{"formula": "Zr4SiC2P", "sg": "P-6m2", "case": "(11-20) surface, 5.0 Å film", "xc": "r2SCAN+SOC", "density of states within about 0.2 eV of the Fermi level [states/eV per atom]": 0.410}
{"formula": "Ag7Al3", "sg": "P-1", "case": "(100) surface, 7.8 Å film", "xc": "LDA", "remark": "doubtful", "density of states within about 0.2 eV of the Fermi level [states/eV per atom]": 0.285}
{"formula": "TaRh3", "case": "(0001) film, about 11 Å thick", "xc": "HSE12s", "density of states within about 0.2 eV of the Fermi level [states/eV per atom]": 0.727}
{"formula": "TiNiGa", "sg": "P-62m", "case": "(10-10) surface, 11.6 Å film", "xc": "r2SCAN", "density of states within about 0.2 eV of the Fermi level [states/eV per atom]": 0.740}